First-principles data

formula & symmetry & case & theory & remark & result & observed \\
\hline
amorphous SiO$_{2}$ surface at a coverage of 4.1 Si-CH$_{3}$ groups per nm² & - & Hf atom (in a molecule with no bond to the surface; bonded to 4 N) of intact adsorbed Hf(NEtMe)4, coverage 0.69 per nm² & HSE06 ΔSCF on r2SCAN+rVV10 geometries & its lab check passed, but had no case like this; one small patch, and a learned potential made the glass; its calibration, in a metal, may not carry over; less sure for a transition metal in a compound & core-level Hf 4f7/2 binding energy (from the vacuum level of the adsorbate-free surface, calibrated to one measured line) 19.49 eV & - \\
Mo & Im-3m & (111) top surface, current along [10-1], single crystal with fully diffuse surfaces & r2SCAN + a Boltzmann size-effect model & not checked against measurements & square-wire resistivity at 295 K (5 nm wide) 18.2 μΩ cm; square-wire resistivity at 295 K (10 nm wide) 11.7 μΩ cm; square-wire resistivity at 295 K (20 nm wide) 8.43 μΩ cm & - \\
SiC (polytype 3C, space group F-43m, dopant P, Si-site dopant occupancy 3.12%, concentration 1.5×10²¹ cm⁻³) & - & periodic array of neutral dopants, at the undoped r2SCAN lattice, no spin-orbit coupling & LAK on r2SCAN geometries & the same calculation in HSE06 missed its lab check & optical effective mass (undoped host with as many electrons in rigid bands) 0.379 m_e; unscreened plasma energy (undoped host with as many electrons in rigid bands) 2.34 eV & - \\
rhodium & Fm$\bar{3}$m & (211) facet & r2SCAN+rVV10//rev-vdW-DF2 & not checked against measurements & work function 4.90 eV & Rh (fcc, Fm-3m): work function = 4.9 eV \\
titanium nitride & Fm$\bar{3}$m & random substitution of nitrogen by chlorine, 2.9 per 100 lattice sites, or 6% of the N sites & r2SCAN on PBEsol geometries & - & rough share of the projected density of states at the Fermi level (on Ti) 90 %; rough share of the projected density of states at the Fermi level (on N) 9 %; rough share of the projected density of states at the Fermi level (on Cl) 0.0 % & - \\
diamond cubic Si & Fd-3m & interstitial Os, net spin 1 μB at charge +1 and 2 μB at charge 0 & r²SCAN & - & mass-weighted displacement ΔQ between the charge states (+1/0) 0.52 amu^½ Å; largest displacement of an atom between the charge states (+1/0) 0.03 Å & - \\
oxygen vacancy, amorphous InGaZnO$_{4}$, 3 K/ps cooling & - & 168-atom sample no. 6 & r²SCAN & a learned potential made the glass; not checked against measurements; the RPA puts such levels lower in energy & transition level below conduction band (+2/0, between each charge's most stable site) -0.44 eV & - \\
bare Cu(111) & - & reaction [CHO2]* + HfCl4 → Cl* + [CHO2]HfCl3* at a full inhibitor layer of HCOOH (bound by HCOOH → CHO2* + ½ H2; 6.7 per nm²), 1.48 nm² cell, gas at 10 Pa & transition-state theory on r2SCAN+rVV10 & not checked against measurements; with estimated vibrations & Arrhenius activation energy of the reaction from the adsorbed state (250 °C) 0.11 eV; log10 of the prefactor of the reaction from the adsorbed state in s⁻¹ (250 °C) 13.1; log10 of the rate constant of the reaction from the adsorbed state in s⁻¹ (250 °C) 12.1; log10 of the reverse rate constant in s⁻¹ (250 °C) 7.6; log10 of the forward rate per site in s⁻¹, ignoring the reverse reaction (250 °C) 4.1 & - \\
4H-SiC(0001) surface with each topmost Si atom terminated by one H atom & - & etch step (*C)3SiH + HF(g) → (*C)2SiHF + *CH (HF breaking the Si-C back bond), 0.98 nm² cell & r2SCAN+rVV10 & this method missed its lab check on barriers; on the hexagonally stacked one of this polytype's two terraces & activation barrier (from the adsorbed state) 2.25 eV; transition-state energy (relative to the separated reactants) 2.15 eV; reverse barrier 1.65 eV & - \\
2H-WS2 & P63/mmc & interstitial H, 2H polytype, at the measured lattice, charge -1 & r²SCAN & such values missed their lab check, which had only other elements & initial-state S 2p binding-energy shift from the perfect crystal (mean over 2 atoms 4.5 Å from the defect's centre) -0.44 eV; initial-state S 2p binding-energy shift from the perfect crystal (mean over 2 atoms 5.4 Å from the defect's centre) -0.41 eV & - \\
a-Si$_{2}$N$_{2}$O surface with 1.7 NH$_{2}$ nm⁻², 3.4 OH nm⁻² and 3.4 NH nm⁻² & - & reaction O-H* + RuO4 → O-RuO3(OH)*, 1.18 nm² cell, gas at 10 Pa & transition-state theory on HSE06-D3(BJ)//r2SCAN+rVV10 & r2SCAN+rVV10 missed its lab check on sticking probabilities; its edge-sharing tetrahedra may be unusually reactive; its electronic state is in doubt; one patch of a glass that a learned potential made; the slab has a lower form & log10 of the reverse rate constant in s⁻¹ (250 °C) 9.6 & - \\
H2O adsorbed on hydroxylated monoclinic HfO2(-111), with 2.3 terminal OH and 2.3 bridging OH per nm² & - & coverage 0.76 per nm², intact & RPA@PBEsol//r2SCAN+rVV10 & not checked against measurements & adsorption energy (negative if bound) -1.24 eV & - \\